When Fm-3m PbS (110) grown on Pbam Bi2Al4O9 (100) is calculated with r2SCAN+rVV10 with HSE06 band edges, the VBM of the film relative to the substrate is 2.66 eV and the CBM of the film relative to the substrate is -0.759 eV.

When F-43m BAs(110) on Fm-3m LiF(100) is calculated with r2SCAN+rVV10 with HSE06 band edges, the VBM of the film relative to the substrate is 4.31 eV and the CBM of the film relative to the substrate is -5.79 eV.

We ran r2SCAN+rVV10 with HSE06 band edges on Pca2_1 PtGeSe (010) grown on I-42m Cu2HgSiTe4 (001) and found that its VBM of the film relative to the substrate is -0.0803 eV and its CBM of the film relative to the substrate is 0.124 eV.

When P42/mnm MgTa2O6(100) on Pmn21 Ag3PS4(100) is calculated with r2SCAN+rVV10 with HSE06 band edges, the VBM of the film relative to the substrate is -2.34 eV and the CBM of the film relative to the substrate is -0.197 eV.

When Pnnm RuP2 (101) grown on Fd-3m Ge (100) is calculated with r2SCAN+rVV10 with HSE06 band edges, the VBM of the film relative to the substrate is -0.695 eV and the CBM of the film relative to the substrate is -0.320 eV.

We ran r2SCAN+rVV10 with HSE06 band edges on Pmc2_1 AlInN2 (100) [wurtzite (11-20)] grown on Pm-3m SrTiO3 (100) and found that its VBM of the film relative to the substrate is 0.926 eV and its CBM of the film relative to the substrate is 0.106 eV.

When R-3m RbErS2 (10-14) grown on F-43m SiC (110) is calculated with r2SCAN+rVV10 with HSE06 band edges (remark: 4f levels left out), the VBM of the film relative to the substrate is -0.541 eV and the CBM of the film relative to the substrate is 0.398 eV.

When Fm-3m NaCl(110) on Pnma GeS(100) is calculated with r2SCAN+rVV10 with HSE06 band edges, the VBM of the film relative to the substrate is -2.47 eV and the CBM of the film relative to the substrate is 2.53 eV.